{"compound": "barium magnesium telluride Ba4MgTe5", "space_group": "I4/mmm", "method": "r2SCAN", "V/N [Å^3/atom]": 41.1}
{"compound": "hafnium zirconium phosphide Hf2Zr2P", "space_group": "P-3m1", "method": "rMS-RPBEl", "V/N [Å^3/atom]": 21.4}
{"compound": "CaAuGaAl2", "space_group": "I4mm", "method": "r2SCAN", "V/N [Å^3/atom]": 19.7}
{"compound": "ScInN2", "space_group": "P4/nmm", "method": "SOGGA11", "V/N [Å^3/atom]": 12.1}
{"compound": "platinum boride Pt2B3", "space_group": "P6_3/mmc", "method": "r2SCAN", "V/N [Å^3/atom]": 10.8}
{"compound": "BiTl2YSe2S2", "space_group": "P2/m", "method": "SevenNet-0 (machine-learned potential)", "V/N [Å^3/atom]": 28.7}
{"compound": "BiCdRbBr3Cl3", "space_group": "P1", "method": "r2SCAN", "V/N [Å^3/atom]": 35.9}
{"compound": "potassium silver rhodium fluoride K2AgRhF6", "space_group": "Fm-3m", "method": "PBEsol", "V/N [Å^3/atom]": 15.7}